DFT results

NiPd8Au2 (P-1); r2SCAN meta-GGA; density of states at the Fermi level 0.87 per eV per atom